Computed values

compound  symmetry  theory  remark  result
rhombohedral Ag2AuMg4Pd  R-3m  r2SCAN  -  bulk modulus K 84 GPa
FeCuSb  P4/nmm  r2SCAN  -  average QTAIM atomic volume of Fe 12.0 Å3; average QTAIM atomic volume of Cu 13.2 Å3; average QTAIM atomic volume of Sb 22.6 Å3
orthorhombic CrCuF7Na2  Pnma  r2SCAN+U  -  m_e* (DOS) 21 mₑ; N_c at 300 K 2.4e+21 cm^-3; splitting between the lowest CB and the next like-spin CB 0.00 eV; hole density-of-states effective mass 22 mₑ; N_v at 300 K 2.5e+21 cm^-3; separation of the two highest valence bands in the VBM spin channel 0.00 eV
NiRhBi6  C2/m  r2SCAN+rVV10  -  electronic DOS at the Fermi energy 0.41 per eV per atom
triclinic C18H16N2  P-1  r2SCAN+rVV10  -  electron effective mass m_e* at 21° to [10−1] 1.5 mₑ; electron effective mass m_e* at 30° to [101] 3.2 mₑ; electron effective mass at 13° from the b axis 9.3 mₑ
orthorhombic Ag2Al  Pnma  r2SCAN  -  perceptual lightness L* 85; CIELAB red-green coordinate a* 2; CIELAB yellow-blue coordinate b* 2; C*_ab 3
orthorhombic Ag2O5Se  Pnnm  r2SCAN  -  separation of the two highest valence bands in the VBM spin channel 0.00 eV
K3Ti2NbO8  P-3m1  r2SCAN  -  CBM effective mass 1.50 mₑ
tetragonal RhSc8  I4/mmm  r2SCAN  -  net spin moment 0.05 μB per atom
cubic AlNi4U  F-43m  r2SCAN  metallic, and in good metals electrons carry most of the heat  B/G 2.47; longitudinal speed of sound 5.09 km s⁻¹; transverse speed of sound 2.61 km s⁻¹; Debye sound velocity v_D 2.92 km s⁻¹; Θ_D 367 K; minimum lattice thermal conductivity κ_min 1.0 W/mK
monoclinic BrGd3S8Si2  C2/c  HSE06  -  theoretical band gap 3.47 eV
rhombohedral Co4Ga3Nb  R-3m  r2SCAN  -  interband ε_2 at 0.5 eV 43; interband ε_2 at 0.75 eV 24; interband ε_2 at 1 eV 18; interband ε_2 at 1.25 eV 19; interband ε_2 at 1.5 eV 22; interband ε_2 at 2 eV 23
monoclinic Ag2Ga6Mg  P21/c  r2SCAN  -  average QTAIM atomic volume of Mg 7.9 Å3; average QTAIM atomic volume of Ag 21.2 Å3; average QTAIM atomic volume of Ga 19.5 Å3
monoclinic C11H15FN2O5  C2  r2SCAN+rVV10  -  cell volume per atom 8.8 Å^3/atom
cubic AgCs2F6Ga  Fm-3m  r2SCAN + SOC  -  VB spin splitting 0.00 meV; valence-band spin-splitting constant 0.00 eV Å; magnitude of the conduction-band spin splitting 0.00 meV; conduction-band spin-splitting constant α 0.00 eV Å
tetragonal AgLaYZn  P4mm  r2SCAN  -  400–700 nm absorption cross section per volume of a sphere in water in the small-particle limit 22 μm²/μm³; 700–1350 nm absorption cross section per volume of a sphere in water in the small-particle limit 6.0 μm²/μm³